Formula & Symmetry & Case & Functional & Electron affinity [eV] \\
\hline
InGaNAs & P3m1 & (11$\bar{2}$0) face, 7.1 Å thick film & DFT (LDA) & 4.52 \\